DFT results

GGA-PBE predicts that Al5Ta3 (No. 47) has an enthalpy of formation of -0.2 eV atom⁻¹.